DFT results

Formula, Symmetry, System, Method, Remark, Formation energy per atom [eV atom⁻¹], experimental value
4H-zinc sulphide, -, starting from P63mc structure 2, DFT-r2SCAN, -, -1.0, "ZnS (zincblende, F-43m): formation enthalpy = -206 kJ/mol (298.15 K)"
cubic SnTiO3, "Pm-3m, #221", -, SevenNet-l3i5 (machine-learned potential), -, -2.2, -
GaTeCl, -, isolated sheet, DFT (LDA), -, -0.7, -
Tl4ClBr3, Cmmm, -, RPBE, doubtful: it includes the strain energy of another functional's geometry, -0.9, -
hexagonal RuBN2, "P-6m2, #187", -, rVV10, -, 0.6, -
A15 V3Sb, -, -, MS2, doubtful: it includes the strain energy of another functional's geometry, -0.3, -
rhombohedral ordered LiTa0.5Nb0.5O3, "R-3, #148", -, LAK, doubtful: it includes the strain energy of another functional's geometry, -2.9, -
Rb2Ge2Br3I3, Cm, -, DFT-PBEsol, -, -1.1, -
trigonal ordered AlSe0.625S0.375, "P3m1, #156", -, RPBE+D3, doubtful: it includes the strain energy of another functional's geometry, -0.8, -
monoclinic CuZr, "Cm, #8", -, MACE-MPA-0 (machine-learned potential), -, -0.1, -
Ba2CuTe3, P-6, -, SevenNet-l3i5 (machine-learned potential), -, -0.9, -
hexagonal CaZn5, "P6/mmm, #191", -, SevenNet-0 (machine-learned potential), -, -0.2, "formation enthalpy = -138.1 kJ/mol, or -0.2386 eV/atom (ξ)"
Hf3Si3N8, P-6, -, PET-OMAD-S (machine-learned potential), -, -1.3, -
LiScO2, I41/amd, -, DFT-PBEsol, -, -3.1, -
monoclinic AuAg7InGa, "Pm, #6", -, vdW-DF-C09, -, 0.0, -
rhombohedral KNbSe3, "R3m, #160", -, DFT-PBEsol, -, -0.8, -